MgPbS4SnZn (P2/m, No. 10), +2.4% strain applied along the [010] axis by HSE06 → calculated Eg 0.54 eV
B2NP (P-4m2, No. 115), +3% biaxial strain parallel to (110) by HSE06 → calculated Eg 1.77 eV
TaGaP (P4/nmm) by r2SCAN → calculated Eg 0.00 eV
Ni2SiY2 (Immm, No. 71) by r2SCAN → calculated Eg 0.00 eV
CaIr2Zr (P4/mmm, No. 123), -3% biaxial strain parallel to (001) by HSE06 → calculated Eg 0.00 eV
BrClSr (P4/nmm, No. 129) by r2SCAN → calculated Eg 4.88 eV
Cu2Pt (I4/mmm, No. 139) by optB88-vdW → calculated Eg 0.00 eV
InNiSn (P4/nmm) by HSE06 → calculated Eg 0.00 eV